Calculated properties

Calculations on LiMg (space group #74) with r2SCAN+rVV10 yield a shear modulus G of 17 GPa and an E-modulus of 41 GPa. With r2SCAN, we obtain for Mn₃Fe₂Si₃ (space group #193) a shear modulus G of 91 GPa and an E-modulus of 229 GPa. Calculations on Ba₃InN (space group #12) with r2SCAN+rVV10 yield a shear modulus G of 8 GPa and an E-modulus of 22 GPa. Calculations on ScPtIn (space group #189) with r2SCAN yield a shear modulus G of 39 GPa and an E-modulus of 106 GPa. Calculations on Ho2MgTe4 (space group Fd-3m) with r2SCAN yield a shear modulus G of 16 GPa and an E-modulus of 42 GPa. With r2SCAN+rVV10, we obtain for Ga₃AsTeSe₂ (space group #8) a shear modulus G of 29 GPa and an E-modulus of 72 GPa. With r2SCAN+rVV10, we obtain for hexagonal GST147 a shear modulus G of 23 GPa and an E-modulus of 56 GPa. With r2SCAN, we obtain for MnCo₅Ge₂ (space group #139) a shear modulus G of 74 GPa and an E-modulus of 193 GPa. Calculations on NbMo₄Si₃ (space group #140) with r2SCAN yield a shear modulus G of 127 GPa and an E-modulus of 325 GPa. With r2SCAN, we obtain for inverse perovskite Eu₃PbO a shear modulus G of 39 GPa and an E-modulus of 93 GPa. Calculations on zinc metavanadate (space group #60) with r2SCAN+rVV10 yield a shear modulus G of 67 GPa and an E-modulus of 178 GPa. Calculations on Na₂Mg₂C₁₂O₁₂·2H₂O (space group #14) with r2SCAN yield a shear modulus G of 24 GPa and an E-modulus of 62 GPa.